Computed values

HgZn2Se3 in Cc, monoclinic by OFR2 -> computed Eg 0.5 eV
Mn10B4GaGe in I422, tetragonal by DFT (LDA) (remark: doubtful: it includes the strain energy of another functional's geometry) -> formation enthalpy -0.2 eV atom⁻¹